Simulation summary

Compound & Symmetry & Theory & Result \\
\hline
Ga$_{2}$Rh$_{2}$MgSr & #164 & r²SCAN & unscreened plasma energy of free electrons 3.83 eV; least unscreened plasma energy over polarisations 1.70 eV; lowest plasmon 13.40 eV; plasmonic quality −ε1/ε2 at 633 nm 0.32; sunlight absorbed by an opaque piece 41 %; daylight through a 10 nm film 36 % \\
GaRu$_{2}$Y$_{5}$ & #140 & r²SCAN & magnetic moment 0.04 μB/atom \\